Calculated properties

According to r²SCAN+rVV10, Mn3RuGaSb5 (space group P3m1) (remark: the magnetic order is undecided) has a net magnetic moment μ of 1.11 μ_B/atom.
At the r²SCAN level, TaRu3B (space group Pm-3m) shows a net magnetic moment μ of 0.00 μ_B/atom.